Simulation summary

Compound, Space group, System, Method, Result
rhombohedral ScZr₂B₆, R3̄m, -, DFT-r2SCAN, energy of formation -1.02 eV per atom
monoclinic CdZn₃O₄, P2₁, -, r²SCAN+rVV10, volume 12.7 Å³ per atom
orthorhombic BaLa₂Sn₂Se, Pmmn, -, r²SCAN+rVV10, shear modulus 29 GPa; Young's modulus 73 GPa
tetragonal Na₂CaAl₂SiO₄(PO₄)₂, I4₁/acd, -, DFT-r2SCAN, shear modulus 94 GPa; Young's modulus 234 GPa
monoclinic Ti₆C₅H, C2/m, -, DFT-r2SCAN, energy of formation -0.98 eV per atom
tetragonal PaPd₆Bi, P4/mmm, -, DFT-r2SCAN, density 12.79 g/cm³; energy above competing phases 39 meV/atom; cohesive energy 4.69 eV/atom; states at Fermi level 0.60 per eV per atom
orthorhombic MgInI₃, Cmcm, -, DFT-r2SCAN, bulk modulus 16 GPa
orthorhombic Y₃Zr₂Sn₂Ge, Cmcm, (001) facet, DFT-r2SCAN, work function 3.11 eV
monoclinic Hg₄Ti₆Ta₄O₂₅, C2, (100) facet, r²SCAN+U, surface energy 0.56 J/m²
tetragonal Zn₃SnAs₂Te₂, P4̄m2, -, r²SCAN+rVV10, shear modulus 30 GPa; Young's modulus 76 GPa
orthorhombic PbGd₂ZrO₇, Imma, -, DFT-HSE06, computed band gap 3.43 eV
monoclinic Cs₅Nb₁₂O₃₂, P2/m, -, "r²SCAN, for its lowest face", surface energy 0.15 J/m²; work function 1.66 eV